{"compound": "Zn6GaAl3O12", "space_group": "Cm", "system": "+1% uniaxial strain along [001]", "method": "PBE0", "calculated lowest direct bandgap [eV]": 3.910}
{"compound": "trigonal Zn2SeTe", "space_group": "P3m1", "system": "+2% [0001] uniaxial strain", "method": "HSE06@PBE", "calculated lowest direct bandgap [eV]": 1.139, "measured": "unstrained ZnSe0.5Te0.5 (alloy, F-43m): band gap 2.12 eV"}
{"compound": "trigonal InGaSSe", "space_group": "P-3m1", "system": "(0001)-plane biaxial strain: +1.2%", "method": "HSE06@PBE", "calculated lowest direct bandgap [eV]": 1.106}
{"compound": "YAl3N4", "space_group": "Cmmm", "system": "+3% biaxial strain in the (001) plane", "method": "GW (G0W0 from PBE)", "calculated lowest direct bandgap [eV]": 2.700}
{"compound": "α-germanium monotelluride", "system": "(11-20)-plane biaxial strain: -0.8%", "method": "WC", "calculated lowest direct bandgap [eV]": 0.488}
{"compound": "diamond cubic Si", "space_group": "Fd-3m", "method": "PBE0", "calculated lowest direct bandgap [eV]": 3.947, "measured": "smallest direct gap 3.4 eV (300 K)"}
{"compound": "Cu2ZnSnS4", "space_group": "I-4", "method": "DFT (PBE)", "calculated lowest direct bandgap [eV]": 0.209}
{"compound": "InGaAl2N4", "space_group": "Pm", "method": "WC", "calculated lowest direct bandgap [eV]": 1.651}